Ca2Ga2Te5 (Pbca), no spin | r²SCAN | calculated energy band gap: 1.34 eV
Mg₂O (P4/nmm, #129) | r²SCAN | calculated energy band gap: 0.00 eV
Au₂ScRuO₆ (Pmma, #51) | r²SCAN | calculated energy band gap: 0.00 eV
Sr₉La₆Al₆Re₄O₃₅ (Immm, #71) | HSE | calculated energy band gap: 2.69 eV